DFT results

[HSE06 hybrid DFT] KBa2TeO6 (space group P21/c): sizes of the largest moments within atomic spheres (O) = 0.26 μB